Simulation summary

formula & symmetry & method & remark & result \\
\hline
Pr5Th3S6 & R-3m & r2SCAN+rVV10 & 4f moments left out & largest atomic moment 0.10 μB; magnetisation 0.07 T; size of the spin polarisation at Fermi level 8 % \\
Ba4MnO5 & Immm & r2SCAN+U & the magnetic order is undecided & magnetic moment 0.36 μB per atom \\